Computed values

- reaction Al(CH3CH(CH2)CH3)I2* → AlI2* + CH3CH(CH2)CH3* on Al/Cu-terminated θ-CuAl2(101): rev-vdW-DF2 breaking Al-C bond distance at the TS 2.12 Å, imaginary frequency of the transition state (magnitude, rigid slab) 84 cm-1, transition-state net Bader charge of the adsorbate -0.18 e, ΔE_ZPE‡ for the forward reaction -0.03 eV
- elementary step Al(CH₃)₃* → Al(CH₃)₂* + CH₃* on the Ru(0001) surface precovered by acetylacetonate (2.5 per nm²), 1.59 nm² cell, acac: acetylacetonate: rev-vdW-DF2 (remark: the barrier may be too low, as DFT didn't follow the whole path; the saddle is mainly another motion than the bond's breaking) breaking Al-C bond distance at the TS 2.07 Å, imaginary frequency of the transition state (magnitude, rigid slab) 37 cm-1, transition-state net Bader charge of the adsorbate 0.19 e, ΔE_ZPE‡ for the forward reaction -0.04 eV
- the reaction Al(N(CH3)2)2(EtCp)* → Al(N(CH3)2)2* + (EtCp)* on Al/Ru-terminated RuAl(110): rev-vdW-DF2 breaking Al-C bond distance at the TS 2.74 Å, imaginary frequency of the transition state (magnitude, rigid slab) 195 cm-1, transition-state net Bader charge of the adsorbate -0.36 e, ΔE_ZPE‡ for the forward reaction -0.06 eV
- Al(CH₃)₂(ads) → Al(CH₃)(ads) + CH₃(ads) on η2-phase CuAl(001), Al/Cu-terminated, Miller indices referred to axes b < c < a: rev-vdW-DF2 breaking Al-C bond distance at the TS 3.56 Å, imaginary frequency of the transition state (magnitude, rigid slab) 54 cm-1, ΔE_ZPE‡ for the forward reaction -0.01 eV
- reaction Al(CH3)2Cl* → Al(CH3)Cl* + CH3* on Al/Sc-terminated Al3Sc(111) precovered with 2.5 Me-amd per nm², 2.03 nm² cell, Me-amd: N,N'-dimethylacetamidinate: rev-vdW-DF2 (remark: the layer rearranges into a higher form than its reference, and a lower one may exist) breaking Al-C bond distance at the TS 2.57 Å, imaginary frequency of the transition state (magnitude, rigid slab) 144 cm-1, transition-state net Bader charge of the adsorbate -1.20 e, ΔE_ZPE‡ for the forward reaction -0.01 eV
- reaction Al(N(CH3)2)(EtCp)* → Al(N(CH3)2)* + (EtCp)* on Al-terminated Ni2Al3(10-11): rev-vdW-DF2 breaking Al-C bond distance at the TS 2.68 Å, imaginary frequency of the transition state (magnitude, rigid slab) 61 cm-1, transition-state net Bader charge of the adsorbate -2.30 e, ΔE_ZPE‡ for the forward reaction -0.01 eV